[LAK + defect scattering theory] Pd2Al3 (space group P-3m1), C at a vacancy of Pd near Pd on Al's site, replacing one 2d Al atom (remark: not checked against measurements; less reliable, as a host atom has left its site): residual resistivity in the dilute limit (averaged over directions) = 43.9 μΩ cm per at.%
[LAK + defect scattering theory] tetragonal Al₃Nb (space group I4/mmm, no. 139), vacancy–N complex (V_{Al}–Nᵢ), Al vacancy on the 4d site, D0_22 structure (remark: not checked against measurements; only the initial slope, as a whole at.% may add far less): residual resistivity in the dilute limit (averaged over directions) = 225 μΩ cm per at.%